Simulation summary

We ran RPBE//r2SCAN+rVV10 on the reaction H2O(g) → O(surface) + H2(g) on clean TiN(100) surface after uptake of 11.2 O atoms/nm² (0.71 nm² cell) (remark: not checked against measurements; a rebuilt layer, which a real surface needn't reach; the slab may be too thin) and found that its mean reaction energy (from zero up to this coverage) is -0.46 eV.

We ran HSE06//r2SCAN+rVV10 on the reaction HF(g) → HF(surface, split or whole) on α-quartz SiO2(0001) with 9.7 geminal silanols per nm², after adsorbing 4.2 HF per nm² (1.44 nm² cell) (remark: not checked against measurements; a rebuilt layer, which a real surface needn't reach) and found that its mean reaction energy (from zero up to this coverage) is -0.64 eV and its mean reaction energy (from 2.8 per nm² up to this coverage) is -0.62 eV.

We ran rev-vdW-DF2//r2SCAN+rVV10 on the reaction NH2(surface) + 1/2 Cl2(g) → Cl(surface) + 1/2 N2(g) + H2(g) on AlN(10-10), with one NH2 on each top Al and one H on each top N, after replacing 6.5 NH2 per nm² by Cl (0.93 nm² cell) (remark: not checked against measurements) and found that its mean reaction energy (from zero up to this coverage) is -0.78 eV.

We ran r2SCAN+rVV10 on the reaction HF(g) → HF(surface, split or whole) on HF/a-InGaZnO$_{4}$ (coverage 1.7 nm⁻², clean starting surface) (1.16 nm² cell) (remark: not checked against measurements; a rebuilt layer, which a real surface needn't reach; one patch of a glass that a learned potential made) and found that its mean reaction energy (from zero up to this coverage) is -1.96 eV and its mean reaction energy (from 0.9 per nm² up to this coverage) is -1.88 eV.

We ran r2SCAN+rVV10 on the reaction O(surface) + Cl2(g) → 2 Cl(surface) + 1/2 O2(g) on ($\bar{1}$11) surface of monoclinic ZrO$_{2}$, bare at first, after ligand exchange of 5.3 O per nm² at a ratio of 2 Cl per O (1.33 nm² cell) (remark: not checked against measurements; a rebuilt layer, which a real surface needn't reach) and found that its mean reaction energy (from zero up to this coverage) is -0.60 eV.

When the reaction H2S(g) → S(surface) + H2(g) on clean RuAl(110) surface after uptake of 12.0 S atoms/nm² (1.00 nm² cell) is calculated with r2SCAN+rVV10 (remark: this method missed its lab check; a rebuilt layer, which a real surface needn't reach; r2SCAN+rVV10's magnetism here may be an artefact), the mean reaction energy (from zero up to this coverage) is -1.50 eV.

We ran RPBE//r2SCAN+rVV10 on the reaction H2O(g) → O(surface) + H2(g) on Cl-terminated Si$_{0.5}$Ge$_{0.5}$(100)-(2×1) (one Cl per dimer atom) after adsorption of 0.8 O atoms/nm² (1.23 nm² cell) (remark: r2SCAN+rVV10 missed its lab check on metals; a rebuilt layer, which a real surface needn't reach; one random arrangement of the alloy) and found that its mean reaction energy (from zero up to this coverage) is -0.63 eV.

We ran RPBE//r2SCAN+rVV10 on the reaction O(surface) + 2 HCl(g) → 2 Cl(surface) + H2O(g) on surface of amorphous HfO$_{2}$, initially clean, on which O atoms at an areal density of 5.0 nm⁻² have each been replaced with 2 Cl (1.20 nm² cell) (remark: not checked against measurements; a rebuilt layer, which a real surface needn't reach; one patch of a glass that a learned potential made) and found that its mean reaction energy (from zero up to this coverage) is -0.67 eV and its mean reaction energy (from 2.5 per nm² up to this coverage) is -0.01 eV.